First-principles data

Crystal & Space group & System & Method & Remark & Result \\
\hline
ordered Hf0.5Zr0.5TiIr & Pmma & superlattice with a 2 + 2 repeat & DFT-r2SCAN & - & density of states within about 0.4 eV of the Fermi level 0.690 states/eV per atom \\
ordered NbZr0.5Ti0.5Si2 & Pm & - & DFT-r2SCAN & - & volume 16 Å³/atom \\
Zr4CoRh & P4/mmm & superlattice with a 1 + 1 repeat & revTPSS & - & density of states within about 0.4 eV of the Fermi level 0.947 states/eV per atom; spin polarisation near the Fermi level -0.22 %; largest spin moment on one atom 1.116 μB \\
Gd2Ir3Rh3C2 & R-3m & superlattice with a 1 + 1 repeat & PET-OMat-S (machine-learned potential) & - & bulk modulus 209 GPa \\
Cr3Mo3Ge2 & R32 & superlattice with a 1 + 1 repeat & SevenNet-0 (machine-learned potential) & - & energy of formation -0.2 eV/atom \\
HfSn2 & Cmcm & - & DFT-PBEsol & - & energy of formation -0.3 eV/atom \\
SbRh3 & Pm-3m & - & PBEsol+DMFT & - & largest lasting moment of a d shell in the paramagnet 0.065 μB; largest instantaneous moment of a d shell 1.226 μB; mass enhancement of the quasiparticles 1.162 \\
Hf2ZrTiC2Si2 & Pm & 1 + 1 superlattice & mBEEF & - & density of states within about 0.4 eV of the Fermi level 0.335 states/eV per atom \\
Ti2W4MnCo & P-4m2 & superlattice with a 1 + 1 repeat & DFT-PBEsol & - & energy of formation -0.1 eV/atom \\
MoPt2-type VNi2 & - & - & DFT-HSE06 & - & density of states within about 0.4 eV of the Fermi level 0.580 states/eV per atom; shear modulus (Hill average) 90.31 GPa; Young's modulus (Hill average) 240.3 GPa; Poisson's ratio (Hill average) 0.330; longitudinal speed of sound in a polycrystal 6.487 km/s; transverse speed of sound in a polycrystal 3.266 km/s \\
MnFeCo2Ge2 & Pmc21 & superlattice with a 1 + 1 repeat & MACE-MPA-0 (machine-learned potential) & - & elastic Debye temperature 338.7 K \\
Mn3Fe3Ge2 & Pmmm & superlattice with a 1 + 1 repeat & DFT-PBEsol & doubtful & density of states within about 0.4 eV of the Fermi level 0.906 states/eV per atom; spin polarisation near the Fermi level 36.68 %; largest spin moment on one atom 2.387 μB \\
HfBiTe & - & 2D sheet, parallel-stacked bilayer, Te on top of Hf & HSE06+D3(BJ) & doubtful & work function 4.7 eV \\
Ti2In2N & R-3m & - & DFT-PBEsol & - & energy of formation -0.9 eV/atom \\
Ta2MoFe & P4/mmm & - & MACE-MPA-0 (machine-learned potential) & - & energy of formation -0.2 eV/atom \\
ordered Mg0.5Zn0.5SnSb2 & I-4 & superlattice with a 3 + 3 repeat & DFT (LDA) & doubtful: it includes the strain energy of another functional's geometry & energy of formation -0.1 eV/atom \\
Rb2MnBr2Cl2 & I4/mmm & superlattice with a 1 + 1 repeat & DFT-PBEsol & not the ground state & net moment 0.7 μB/atom \\
Ba2SbSnAs & P21/m & - & optPBE-vdW & - & volume 40 Å³/atom \\
ordered RbAlAs0.5P0.5 & P2/m & superlattice with a 1 + 1 repeat & PET-OMat-S+D3(BJ) (machine-learned potential) & - & volume 26 Å³/atom \\
PbSeS & P4/mbm & 1 + 1 superlattice & rev-vdW-DF2 & - & density of states within about 0.4 eV of the Fermi level 0.078 states/eV per atom \\
V2Fe & I4/mmm & - & PBEsol+DMFT & - & theoretical band gap 0.0 eV \\
CoPdNi6Ge4 & P4mm & superlattice with a 1 + 1 repeat & DFT-r2SCAN & - & energy of formation -0.2 eV/atom \\
Pt2NiGa & I4/mmm & - & DFT-r2SCAN & - & net moment 0.2 μB/atom \\
PdAg2Au2 & Pmmm & 1 + 1 superlattice & PET-OMAD-S (machine-learned potential) & - & energy of formation -0.1 eV/atom \\